- Li2Ga [#63]: r2SCAN lowest optical phonon at the zone centre (negative if imaginary) 70.02 cm⁻¹
- Ge5C [#156]: PBEsol lowest optical phonon at the zone centre (negative if imaginary) 55.98 cm⁻¹